DFT results

orthorhombic CoLa2SrO6 in No. 36 / r2SCAN+U / formation energy -2.82 eV/atom
orthorhombic RhMg2H4 in No. 71 / r2SCAN / formation energy -0.36 eV/atom